1. NiPd2Te2 (100) in Ibam, orthorhombic, slab: large: RPBE RPBE ΔE_ads(*H) -0.55 eV, RPBE adsorption energy of OOH 2.77 eV, ΔE(*H) − ΔE(*OOH) (GGA-RPBE) -3.32 eV
2. Cu2CdGeTe2Se2 (100) in C2, monoclinic: RPBE (remark: relaxed again to a volume 9% larger than its try's) RPBE ΔE_ads(*H) 0.88 eV
3. TmNi3Ga2 (30-31) in P6/mmm, hexagonal: RPBE RPBE ΔE_ads(*H) -0.53 eV
4. Ca3YTe4 (01-18) in R-3m, rhombohedral, slab: large: RPBE RPBE ΔE_ads(*H) 0.06 eV
5. Zr6O2N (0001) in P-31m, trigonal, slab: large: RPBE RPBE ΔE_ads(*H) -0.804 eV
6. WMnP2 (10-1) in P21/m, monoclinic, slab: large: RPBE RPBE ΔE_ads(*H) -0.79 eV, RPBE ΔE_ads(*Cl) -1.57 eV, RPBE adsorption energy of H relative to that of Cl 0.78 eV
7. Cu6Au in R-3m, rhombohedral: RPBE RPBE ΔE_ads(*H) -0.09 eV, RPBE adsorption energy of OH 0.06 eV, ΔE(*H) − ΔE(*OH) (GGA-RPBE) -0.14 eV
8. BaMg5Ag2 (103) in Immm, orthorhombic: RPBE RPBE ΔE_ads(*H) -0.203 eV, RPBE adsorption energy of CO -0.25 eV, ΔE(*H) − ΔE(*CO) (GGA-RPBE) 0.05 eV